crystal, symmetry, functional, mean Pd–neighbor distance (4 nearest neighbors) [Å]
PtPd3S4, "Fmmm, No. 69", DFT (r2SCAN), 2.331